Computed values

Q: What does PBEsol on HSE06 geometries give for a sulfur–sulfur defect pair (S(O)–S(O)) in monoclinic hafnium oxide (space group No. 14) (charge -1, spin 1/2, on the O site with 3 Hf at a mean 2.08 Å and the O site with 3 Hf at a mean 2.08 Å, about C1 symmetry, nucleus: O with 4 Hf at 2.11 to 2.26 Å, 2.11 Å from the atom with the most spin)?
A: The isotropic ¹⁷O hyperfine coupling a is -2.01 MHz, the axial ¹⁷O hyperfine coupling b (A∥ = a + 2b) is -5.54 MHz, the quadrupole coupling eQVzz/h of ¹⁷O is 0.43 MHz and the net spin on the atom (in its Voronoi cell) is 0.071 electrons.

Q: What does hybrid DFT (HSE06) give for a nitrogen–hafnium defect pair (N(O)–Hf(Al)) in θ-alumina (space group No. 12) (charge -1, spin 1/2, on the Al site with 6 O at a mean 1.93 Å and the O site with 4 Al at a mean 1.93 Å, about Cs symmetry, nucleus: O with 2 Al at 1.75 to 1.80 Å and 1 Hf at 2.04 Å, 2.04 Å from the atom with the most spin, mean of 2 alike)?
A: The isotropic ¹⁷O hyperfine coupling a is -35.3 MHz, the axial ¹⁷O hyperfine coupling b (A∥ = a + 2b) is -8.14 MHz, the quadrupole coupling eQVzz/h of ¹⁷O is -1.60 MHz, the field-gradient asymmetry η is 0.64, the net spin on the atom (in its Voronoi cell) is 0.077 electrons and the net s spin on the atom (in its PAW sphere) is 0.004 electrons.

Q: What does PBEsol on HSE06 geometries give for W on Zr's site in monoclinic ZrO2 (space group P21/c) (charge 0, spin 1, about C1 symmetry, nucleus: O with 1 W at 2.12 Å and 3 Zr at 2.15 to 2.26 Å, 2.12 Å from the atom with the most spin)?
A: The isotropic ¹⁷O hyperfine coupling a is 0.09 MHz, the axial ¹⁷O hyperfine coupling b (A∥ = a + 2b) is -2.80 MHz, the quadrupole coupling eQVzz/h of ¹⁷O is -2.03 MHz and the net spin on the atom (in its Voronoi cell) is 0.064 electrons.